- (0001) facet of hexagonal wurtzite ZnO hydroxylated to 5.6 bridging OH sites per nm², band of the bend of OH bonded to three Zn (the higher in wavenumber of 2 such; one mode per cell) at the reacting site after the step O-H* + SiMe3(NMe2) → O-SiMe3* + HNMe2, A_cell = 1.1 nm²: r²SCAN+rVV10 (remark: such values missed their lab check in r2SCAN+rVV10; the slab has an unscreened polarization field; the product may have lower forms) harmonic vibrational wavenumber ν̃ 621 1/cm, harmonic frequency with H replaced by D 458 1/cm
- bare Si(001)-2×1, band of the Ge-Si stretch of SiH2 bonded to Ge and Si (mixed with the rock of SiH2 bonded to Ge and Si; rock of SiH3 bonded to Si; 2 modes per cell) at the reacting site after the step Si2H6(g) → Si2H5* + H* (at neighbouring atoms of two dimers in one row (bare Si and bare Ge)), A_cell = 2.4 nm²: rev-vdW-DF2 (remark: the product may have lower forms) intensity-weighted average harmonic wavenumber 322 1/cm
- β-Si₃N₄(0001) surface terminated with 6.0 NH₂ and 6.0 NH per nm², band of the N-C stretch of CH3 bonded to N (the 3rd highest in wavenumber of 3 such; 2 modes per cell) at the reacting site after the step N-H* + Hf(NEtMe)4 → N-Hf(NEtMe)3* + HNEtMe, A_cell = 1.5 nm²: rev-vdW-DF2 (remark: such values missed their lab check in r2SCAN+rVV10; the product may have lower forms) intensity-weighted average harmonic wavenumber 976 1/cm
- alpha-quartz SiO₂ (#154), boron interstitial, charge +3, C2 symmetry, local vibrational mode: the 3rd highest of 4, in a phonon gap: DFT-r2SCAN (remark: its lab check passed, but had no case like this) ω_harm 923 1/cm, mode wavenumber in the harmonic approximation (defect B as B-10 rather than B-11) 933 1/cm
- gaseous AsH3, name: arsine: ωB97X-D3(BJ) ω_1 (harmonic, 6 modes in ascending order) 941 1/cm, ω_2 (harmonic, 6 modes in ascending order) 1040 1/cm, ω_3 (harmonic, 6 modes in ascending order) 1040 1/cm, ω_4 (harmonic, 6 modes in ascending order) 2260 1/cm, ω_5 (harmonic, 6 modes in ascending order) 2269 1/cm, ω_6 (harmonic, 6 modes in ascending order) 2269 1/cm
- bare AlN(10-10), band of the rock of CH3 bonded to N (mixed with the umbrella of CH3 bonded to Si; the highest in wavenumber of 4 such; one mode per cell) at the reacting site after the step SiMe3(NMe2) → SiMe3* + NMe2*, A_cell = 0.9 nm²: rev-vdW-DF2 (remark: the product may have lower forms) harmonic vibrational wavenumber ν̃ 1225 1/cm
- adsorbate-free (1̄11) face of monoclinic-phase HfO₂, band of the skeletal bend at Hf bonded to three Cl and two O (mixed with the antisymmetric Hf-O stretch of O bonded to three Hf; skeletal bend at Hf bonded to Cl and six O; the higher in wavenumber of 2 such; one mode per cell) at the reacting site after the step HfCl4 → HfCl3* + Cl*, A_cell = 1.3 nm²: DFT-PBEsol (remark: such values missed their lab check in r2SCAN+rVV10; the product may have lower forms; less sure, as it couples to atoms that were held) harmonic vibrational wavenumber ν̃ 528 1/cm
- otherwise H-covered Ge(110), band of the Si-Si stretch of SiH3 bonded to Si (mixed with the Ge-Si stretch of SiH2 bonded to Ge and Si; one mode per cell) at the reacting site after the step Si2H6(g) → Si2H5* + H* (at two bonded surface atoms (bare Ge and bare Ge)), 1.4 nm² cell: rev-vdW-DF2 (remark: the product may have lower forms) harmonic vibrational wavenumber ν̃ 432 1/cm
- GaN, substitutional phosphorus on the nitrogen site, charge 0, C3v symmetry, local vibrational mode: the 2nd highest of 2, degenerate, in a phonon gap: DFT-r2SCAN (remark: its lab check passed, but had no case like this) ω_harm 478 1/cm
- InGaZnO4 (P2/m), Li on Zn's site next to Si on Ga's site, Ga and Zn ordered in rows, charge 0, C1 symmetry, local vibrational mode: the 2nd highest of 4: HSE06 at r²SCAN's lattice (remark: its lab check passed, but had no case like this) ω_harm 882 1/cm
- C-type Y₂O₃, silicon–vacancy complex (Si_Y–V_Y), charge -2, C1 symmetry, local vibrational mode: the 2nd highest of 4, mainly a stretch of O-Si: DFT-r2SCAN (remark: its lab check passed, but had no case like this) ω_harm 775 1/cm, harmonic frequency with the defect's ²⁸Si replaced by ³⁰Si 767 1/cm, harmonic vibrational frequency with ¹⁸O substituted for ¹⁶O at an O site 1.69 Å from the defect Si atom 758 1/cm
- gaseous SeHF⁻, doublet, anion of: fluorohydridoselenium: ωB97X-D3(BJ) ω_1 (harmonic, 3 modes in ascending order) 261 1/cm, ω_2 (harmonic, 3 modes in ascending order) 444 1/cm, ω_3 (harmonic, 3 modes in ascending order) 2485 1/cm